{"formula": "Pd3PtGe2Si2", "sg": "Pm", "xc": "vdW-DF-cx", "remark": "doubtful: it includes the strain energy of another functional's geometry", "heat of formation [eV per atom]": -0.49}
{"formula": "C₂SiTi", "sg": "P3m1", "xc": "MS2", "remark": "doubtful: it includes the strain energy of another functional's geometry", "heat of formation [eV per atom]": -0.09}
{"formula": "Sr4Te3Se", "sg": "Pm-3m", "xc": "DFT-PBEsol", "heat of formation [eV per atom]": -1.79}
{"formula": "C₂Si₅Sn", "sg": "P4̄2m", "xc": "DFT-PBEsol", "heat of formation [eV per atom]": 0.36}
{"formula": "Cd8S4Se3Te", "sg": "Pm", "xc": "PET-OMAD-S (machine-learned potential)", "heat of formation [eV per atom]": -0.56}
{"formula": "B₃GaP₄", "sg": "P4̄3m", "xc": "DFT (LDA)", "heat of formation [eV per atom]": -0.25}
{"formula": "SnGeSi2O8", "sg": "P1", "xc": "RPBE+D3", "heat of formation [eV per atom]": -2.03}
{"formula": "HfZrSe4", "sg": "I-4m2", "xc": "MACE-MPA-0 (machine-learned potential)", "heat of formation [eV per atom]": -1.18}
{"formula": "SSe₃Sr₄", "sg": "Pm3̄m", "xc": "DFT-PBEsol", "heat of formation [eV per atom]": -2.09}
{"formula": "BaO₆SrTiZr", "sg": "F4̄3m", "xc": "DFT-PBE", "heat of formation [eV per atom]": -3.22}
{"formula": "SSeSn₂Te₂", "case": "atomically thin sheet", "xc": "MACE-MPA-0 (machine-learned potential)", "heat of formation [eV per atom]": -0.23}
{"formula": "lanthanum lutetium yttrium oxide (LaLuY₂O₆)", "sg": "Cm", "xc": "MACE-MPA-0+D3(BJ) (machine-learned potential)", "heat of formation [eV per atom]": -3.73}